Calculated properties

formula, symmetry, case, functional, remark, result
MnIr2Co, P4/mmm, "neutral nitrogen interstitial (N_i), supercell of 32 atoms", PBEsol, -, D(E) averaged from about 0.4 eV below to about 0.4 eV above E_F 1.073 states/eV per atom; spin polarization ratio near the Fermi energy 35.18 %; net spin magnetization integrated over the cell 16.56 μB; maximum site-projected spin moment 2.427 μB
TlCr5Se8, P-1, "Ni substituting for Cr (site 1 of 3), 1 in 10", HISS, -, theoretical largest spacing between adjacent energy levels near the Fermi level 0.470 eV; theoretical HOMO-LUMO gap 0.206 eV; net spin magnetization integrated over the cell 28 μB; maximum site-projected spin moment 3.225 μB
Ba2Pt2Al, R-3m, "(11-20) surface plane, 6.5 Å thick film", HSE06, doubtful, D(E) averaged from about 0.2 eV below to about 0.2 eV above E_F 0.532 states/eV per atom
MnFe2Ni3, Amm2, "(010) surface plane, 3.4 Å thick film", BEEF-vdW, -, magnetization M 2.0 μB per atom
Ca7CuPt2O12, C2, "substitutional indium impurity at the platinum site (In_Pt), substitution level 1/4", Hartree-Fock, -, net spin magnetization integrated over the cell 1 μB; maximum site-projected spin moment 0.926 μB
Ag5Cu, Cm, "(010) surface plane, 8.5 Å thick film", PBEsol, -, D(E) averaged from about 0.2 eV below to about 0.2 eV above E_F 0.289 states/eV per atom
Cs6TaNbPo8, P-43m, -, r²SCAN, -, effective mass of electrons 0.90 m_0
MnCo4Al5, P4/mmm, "(101) surface plane, 11.1 Å thick film", PBEsol, -, magnetization M 0.4 μB per atom